Computed values

With r2SCAN+U shifted to the HSE06 gap, we obtain for Sr2Mn2O5 (#65) a calculated onset above band gap of 0.38 eV, an onset of direct absorption at 10 per μm of 3.09 eV, a direct absorption at 589 nm of 0.00 per μm and an efficiency of an ideal solar cell 0.5 μm thick by direct absorption of 11.2 %.

With DFT-r2SCAN, we obtain for Tb2MnGa6 (#225) a reflectance (450 nm) of 54 %, a reflectance (550 nm) of 53 %, a reflectance (633 nm) of 55 % and a reflectance (650 nm) of 54 %.

With DFT-r2SCAN, we obtain for SrPdZn2 (#166) a reflectance (450 nm) of 48 %, a reflectance (550 nm) of 63 %, a reflectance (633 nm) of 70 % and a reflectance (650 nm) of 71 %.

Calculations on CsCrGe2Br8 (#147) with r2SCAN+U+rVV10 shifted to the HSE06 gap yield a calculated onset above band gap of 0.26 eV, an onset of direct absorption at 10 per μm of 3.46 eV, a direct absorption at 589 nm of 0.00 per μm and an efficiency of an ideal solar cell 0.5 μm thick by direct absorption of 9.0 %.